formula & space group & case & method & remark & result \\
\hline
clean CoSi$_{2}$(111) with the surface stacking sequence Si/Co/Si & - & I atom (bonded to Co and Si of the surface) of reacted HfI4 (split into HfI3 (on Co and Si) and I (on Co and Si)), at a coverage of 0.91/nm² & PBEsol ΔSCF on r2SCAN+rVV10 geometries & its lab check passed, but had no case like this; other products may be lower & E$_{B}$(I 3d5/2) (E$_{F}$ = 0, calibrated to one experimental line) 619.37 eV \\
Rh(100): H$_{2}$* → 2 H* & - & - & harmonic transition-state theory on r2SCAN+rVV10//rev-vdW-DF2 & the same calculation in rev-vdW-DF2 missed its lab check on barriers; it probably has a faster way to split; no saddle was found on the path & log10(k$_{1}$/s⁻¹), forward step, T = 200 °C 12.3; log10(k$_{1}$/s⁻¹), forward step, T = 300 °C 12.5; log10(k$_{1}$/s⁻¹), forward step, T = 400 °C 12.6; log10 of the reverse rate constant in s⁻¹ at 300 °C, per site at unit coverages 4.9; log10 of the reactive sticking coefficient at 300 °C 0.0 \\
HfO$_{2}$($\bar{1}$11) (monoclinic, hydroxylated, terminal OH 2.3/nm², bridging OH 2.3/nm²) & - & band of the bend of OH bonded to two Hf (the 4th highest in wavenumber of 5 such; one mode per cell) at the reacting site before the step O-H* + RuCp2 → O-Ru(C5H5)* + CpH, A$_{cell}$ = 1.3 nm² & r2SCAN+rVV10 & not checked against measurements & integrated IR absorption intensity per cell, polarised along the surface normal 66 km/mol \\
anatase (O$_{2}$Ti) & - & Y$_{\mathrm{Ti}}$, 0 charge state, S = 1/2, near-C2v symmetry & HSE & a lower, rearranged state exists & spin population summed over all O atoms 1.05 electrons; spin population summed over all Ti atoms -0.05 electrons; spin population summed over all Y atoms 0.00 electrons \\
AlRh & Pm$\bar{3}$m & Au diffusing by the vacancy mechanism, substitutional on the Al site, paired with V_Al & optB86b-vdW on r2SCAN geometries & the same calculation in r2SCAN missed its lab check & activation energy of diffusion at a fixed vacancy concentration 2.58 eV \\
polar orthorhombic (Pca21) Hf0.5Zr0.5O2 with Er on 6.25% of the cation sites and compensating vacancies on 1.56% of the O sites & - & (001) film at -2% biaxial strain, one quasi-random Hf15Zr15Er2O63 cell, uniform polarization reversal through the tetragonal structure & r²SCAN & not checked against measurements & polarisation switching barrier 45.2 meV per formula unit; total energy change on polarization reversal with the dopant configuration frozen 16.3 meV per formula unit; spontaneous polarization P$_{s}$ (half the switched charge along c) 53.2 μC/cm² \\
HfS2 & P-3m1 & 1T polytype, in shear on (0001) along [2-1-10], other stresses relaxed & r2SCAN+rVV10 & the indices depend on the axes' setting, which may be turned 180° about c from the usual one & shear stress (true) at 9.5% applied shear strain 0.51 GPa; shear stress (true) at 10.5% applied shear strain 0.49 GPa; shear stress (true) at 14% applied shear strain 0.34 GPa \\
MgO & - & Pt$_{\mathrm{Mg}}$, charge +1, spin 1/2, about D4h symmetry, nucleus: O with 5 Mg at 2.02 to 2.11 Å and 1 Pt at 2.26 Å, 2.26 Å from the atom with the most spin, mean of 2 alike & r2SCAN on HSE06 geometries & - & eQV_zz/h at the ¹⁷O nucleus -2.86 MHz; spin-up minus spin-down electron count in the atom's Voronoi cell 0.164 electrons \\